{"compound": "Cu8AuSe6", "space_group": "R-3", "method": "r2SCAN meta-GGA", "zz component of the Au electric-field-gradient tensor in its principal axis system [×10²¹ V/m²]": -0.72, "Au-site field-gradient asymmetry parameter": 0.00, "magnitude of C_Q(Au) [MHz]": 9.53, "position of the highest-frequency peak in the gold NQR spectrum [MHz]": 4.76}
{"compound": "AlGa3N4", "space_group": "P-43m, no. 215", "method": "r2SCAN meta-GGA", "maximum Pockels coefficient r_max [pm/V]": 0.17, "largest EO figure of merit n³r [pm/V]": 2.02, "maximum electro-optic figure of merit n³r/ε (ε along the field) [pm/V]": 0.21}